the calcium zinc oxide CaZn₂O₃ (R3m) was studied in r2SCAN, where its formation energy equals -2.08 eV per atom.
Ca₂Mg₂OF₆ (Fd3̄m) was studied in r2SCAN, where its formation energy equals -3.84 eV per atom.
Within r2SCAN, bismuth(III) oxide (Bi₂O₃) (C2/c) is found to have a formation energy of -1.19 eV per atom. Experiment gives Bi2O3 (P21/c) a formation enthalpy of -577 kJ/mol (298 K).
wurtzite GeSi was studied in r2SCAN+rVV10, where its formation energy equals 0.03 eV per atom.
Within r2SCAN+rVV10, AgAuF5 (C2) is found to have a formation energy of -1.23 eV per atom.
Within r2SCAN, the lanthanum gold indium oxide LaAu₂InO₄ (P1̄) is found to have a formation energy of -1.64 eV per atom.
the bismuth gold oxide BiAuO₂ (C2/m) was studied in r2SCAN, where its formation energy equals -0.77 eV per atom.
HoCdMnScO₆ (P2₁/c) was studied in r2SCAN+U, where its formation energy equals -2.86 eV per atom.
Within r2SCAN, the thorium gallium phosphide Th₂GaP (Cmcm) is found to have a formation energy of -1.14 eV per atom.
the palladium titanium oxide PdTi₃O₈ (Pmmm) was studied in HSE06, where its formation energy equals -2.44 eV per atom.
MoMn₂GeC (Cmcm) was studied in r2SCAN, where its formation energy equals -0.10 eV per atom.
Within r2SCAN, YGaO2 (P21/m) is found to have a formation energy of -2.60 eV per atom.
Within r2SCAN, the strontium lanthanum antimonide Sr₃La₂Sb₄ (P2₁) is found to have a formation energy of -1.37 eV per atom.
the indium gallium aluminum oxide InGa₂AlO₆ (C2) was studied in r2SCAN, where its formation energy equals -2.31 eV per atom.
Within r2SCAN+rVV10, SnMo₃SiN₅ (P6̄2m) is found to have a formation energy of -0.41 eV per atom.
MnGeS₃ (I4̄2d) was studied in r2SCAN+rVV10, where its formation energy equals -0.67 eV per atom.
Within r2SCAN, the tantalum vanadium sulfide TaVS₆ (Pm) is found to have a formation energy of -0.83 eV per atom.
the lanthanum yttrium molybdenum nitride LaYMo₂N₆ (C2/c) was studied in r2SCAN, where its formation energy equals -1.06 eV per atom.
Within r2SCAN+U, h-FeScO₃ is found to have a formation energy of -2.80 eV per atom.
Within r2SCAN, the calcium magnesium telluride CaMgTe₂ (R3̄m) is found to have a formation energy of -1.44 eV per atom.
Within r2SCAN+rVV10, the yttrium tantalum palladium sulfide Y₂TaPdS₆ (P2₁/c) is found to have a formation energy of -1.57 eV per atom.
Within r2SCAN+rVV10, the potassium thallium mercury telluride KTlHg₂Te₄ (I4̄2m) is found to have a formation energy of -0.29 eV per atom.
Sn₂VO₄F (P1̄) was studied in r2SCAN+rVV10, where its formation energy equals -2.07 eV per atom.
Within r2SCAN, the calcium zinc uranium oxide CaZnUO₅ (C2/m) is found to have a formation energy of -2.91 eV per atom.